Computed values

Cl_i in a-HfO<sub>2</sub>/a-SiO<sub>2</sub> between (001)-oriented TiN electrodes with an O excess of 1.7 nm⁻², 2.3 Å from the electrode's outer plane at interface 1 (with the amorphous HfO2), 8.6×10¹³ per cm²
functional: DFT (PBEsol)
remark: one site in one model; the defect moves or rebonds away from this site; includes a wider rearrangement of the stack; not checked against measurements
defect formation energy for electrons exchanged with the electrode Fermi level, with respect to Cl<sub>2</sub> molecules: -2.13 eV

Hf-site Sc in O-enriched Mo(110)/m-HfO<sub>2</sub>(010)/Mo(110) (+5.6 O/nm²), interface 1, m-HfO<sub>2</sub> side, 3.2 Å from the electrode's surface plane, site bonded to 7 O, 9.4×10¹³ /cm²
functional: r2SCAN meta-GGA
remark: one site in one model; not checked against measurements
ΔH<sub>f</sub> at the metal electrode's Fermi level, hcp Sc and hcp Hf references: -0.17 eV

C in place of O in the a-HfO<sub>2</sub> stack between TiN(001) electrodes, interface 1, a-HfO<sub>2</sub> side, 8.3 Å from the electrode's surface plane, site bonded to 3 Hf, 8.6×10¹³ /cm²
functional: LAK
remark: one site in one model; includes a wider rearrangement of the stack; a lone defect's would differ; not checked against measurements
formation energy at the electrode Fermi level, referenced to graphite and molecular O<sub>2</sub>: 6.12 eV

Hf substituting for Al in a stack of amorphous Al<sub>2</sub>O<sub>3</sub> sandwiched between Mo(110) electrodes, with 6.2 nm⁻² of excess O, interface 1, 2.3 Å from the electrode's outer plane, site bound to 5 O, 8.9×10¹³ /cm²
functional: r2SCAN meta-GGA
remark: one site in one model; not checked against measurements
formation energy at the electrode's Fermi level (against hcp Hf and fcc Al): -0.59 eV

substitutional C_O in the a-ZrO<sub>2</sub>-based stack between TiN(001) electrodes, O excess 5.2 nm⁻², mixed Ti/Zr site (1 Ti, 2 Zr), 1.0 Å from the electrode's outermost plane at interface 1, 8.6×10¹³ cm⁻²
functional: r2SCAN meta-GGA
remark: one site in one model; the defect moves or rebonds away from this site; includes another atom's leaving its site; includes a wider rearrangement of the stack; not checked against measurements
formation energy at the electrode Fermi level, referenced to graphite and molecular O<sub>2</sub>: 6.31 eV